Simulation summary

Compound, Symmetry, System, Method, Remark, Result
the reaction Ru(CH2CHCHCH2)(PhEt)* → Ru(CH2CHCHCH2)* + PhEt* on Ru(0001) precovered with 0.6 PhEt per nm², -, "1.59 nm² cell, PhEt: ethylbenzene", optB88-vdW//rev-vdW-DF2, the same calculation in rev-vdW-DF2 missed its lab check on clean surfaces' barriers, activation barrier from the adsorbed reactant 0.13 eV; energy of the transition state relative to the gas-phase reactant -2.62 eV
gaseous sulfuryl chloride (SO2Cl2), -, "Cl atom (bonded to S; one of 2 alike), molecule in vacuo", PBEsol ΔSCF on r2SCAN+rVV10 geometries, -, "core-level Cl 2p3/2 binding energy (from the vacuum level, calibrated to one measured line) 207.28 eV; core-level Cl 2p3/2 binding-energy shift (relative to Cl bonded to H in gaseous HCl) -0.11 eV"
InGaZnO4, P2/m, "Li on Zn's site next to N on O's site, Ga and Zn ordered in rows, charge +3, C1 symmetry, local vibrational mode: the highest of 3 found about its light atoms", r2SCAN meta-GGA, further local modes may be missing, share of the mode's kinetic energy (on the defect's N) 0.56; share of the mode's kinetic energy (on an O 1.33 Å from the defect's N) 0.34; share of the mode's kinetic energy (on an O 1.40 Å from the defect's N) 0.08
dissociation of adsorbed CH3O into adsorbed HCHO and H on the Al/Co-terminated CoAl(110) surface, -, -, harmonic transition-state theory on rev-vdW-DF2, this method missed its lab check on barriers, "log10 of the forward rate constant in s⁻¹ (200 °C) 5.8; log10 of the forward rate constant in s⁻¹ (300 °C) 7.0; log10 of the forward rate constant in s⁻¹ (400 °C) 7.9; log10 of the backward rate constant in s⁻¹ (300 °C, per site at unit coverages) 4.4"
clean (111) facet of bixbyite-structured In2O3, -, "Cl atom (in Cl3Hf; bonded to Hf, and to In of the surface) of the adsorbed product of the step HfCl4 → HfCl3* + Cl*, adsorbed at a surface density of 0.56 × 10¹⁴ per cm²", HSE06 ΔSCF on r2SCAN+rVV10 geometries, not checked against measurements; the product may have lower forms, core-level Cl 2p3/2 binding-energy shift (relative to Cl bonded to Hf in gaseous HfCl4) -2.59 eV
AlMe2Cl adsorbed on α-cristobalite SiO2(101) with 4.9 Cl per nm², -, "molecular adsorption, coverage 0.61 nm⁻²", RPBE-D3//r2SCAN+rVV10, "not checked against measurements; at best metastable, as a reacted form is lower in r2SCAN+rVV10", adsorption energy (against half a free [AlMe2Cl]2 molecule) 0.23 eV
gaseous MoO(SiClF2)Cl3, -, -, ωB97X-D3(BJ), -, dipole moment 1.24 D
the reaction CHCHCHCHC(C)O* → CCHCHCHC(C)O* + H* on Ir(211), -, -, optB88-vdW//rev-vdW-DF2, not checked against measurements, reaction energy (each species adsorbed separately) -0.11 eV
isolated slab with 5 metal-atom layers built from bulk P21/c HfO2 in the (111) orientation, -, "HF adsorbed on both faces, 1 per 49 Å² on each", r2SCAN on r2SCAN+rVV10 geometries, not checked against measurements; sensitive to the arrangement of H, magnitude of the difference between its faces' vacuum levels 0.00 eV
F–Si(100)(2×1) with one Si–F bond per dimer atom, -, "C atom (in C7H5CoO2; bonded to H, 2 C and Co; one of 5 alike) of reacted CoCp(CO)2 (inserted into a surface Si-Si bond), adsorbed at a surface density of 0.85 × 10¹⁴ per cm²", r2SCAN ΔSCF on r2SCAN+rVV10 geometries, not checked against measurements; other products may be lower, "core-level C 1s binding-energy shift (relative to C bonded to H, 2 C and Co in gaseous CoCp(CO)2) -0.35 eV; initial-state part of the C 1s shift (relative to C bonded to H, 2 C and Co in gaseous CoCp(CO)2) 1.12 eV; final-state (screening) part of the C 1s shift (relative to C bonded to H, 2 C and Co in gaseous CoCp(CO)2) -1.47 eV"
conversion of adsorbed RuCl4 and adsorbed AlH2 into adsorbed AlH2Cl and adsorbed RuCl3 on Al-terminated RuAl(100), -, -, RPBE//rev-vdW-DF2, this method puts whole depositions too far uphill; a bond is so stretched that an adsorbate may be little more than its pieces, reaction energy (each species adsorbed separately) -0.63 eV
"*CH3CH2CH2CH → *CH3CH2CH2C + *H on t-WSi2(112) (tetragonal phase, Si-terminated)", -, -, harmonic transition-state theory on RPBE//rev-vdW-DF2, -, "log10 of the forward rate constant in s⁻¹ (200 °C) 5.8; log10 of the forward rate constant in s⁻¹ (300 °C) 7.1; log10 of the forward rate constant in s⁻¹ (400 °C) 8.1; log10 of the backward rate constant in s⁻¹ (300 °C, per site at unit coverages) 4.3"
gas-phase reaction e + SbI3 → SbI2 + I⁺ + 2e, -, -, CCSD(T)//ωB97X-D3(BJ), not checked against measurements, thermochemical threshold energy at 0 K 12.23 eV
β-Si3N4(0001) at a coverage of 6.0 F nm⁻² plus 6.0 NH nm⁻², -, "ligand transfer F* + SiCl4 → Cl* + SiFCl3, which hands Cl to a top Si atom (originally bonded to 3 N and 1 F), 1.50 nm² surface cell", RPBE//r2SCAN+rVV10, not checked against measurements, "adsorption energy before reaction (negative if bound) 0.24 eV; reaction energy (from the separated reactants to the separated products) 0.24 eV; reaction energy (from the separated reactants to the adsorbed products, before desorption) 0.59 eV; desorption energy of the gaseous product -0.35 eV"
vapor-phase ligand metathesis of Ta(CH3)3Cl2 with Si2H6 giving TaH(CH3)3Cl and SiH3SiH2Cl, -, -, r2SCAN-D4//ωB97X-D3(BJ), not checked against measurements, reaction enthalpy at 298 K 102.0 kJ/mol
4H-SiC, P63mc, "B on C's site next to interstitial F, 4H polytype, charge +1, spin 1/2, on the quasi-cubic site of C, about Cs symmetry, nucleus: Si with 1 F at 1.68 Å and 3 C at 1.82 to 1.84 Å, 2.96 Å from the atom with the most spin", PBEsol on HSE06 geometries, the isotropic part lacks core polarization, isotropic ²⁹Si hyperfine coupling a -7.22 MHz; axial ²⁹Si hyperfine coupling b (A∥ = a + 2b) -1.25 MHz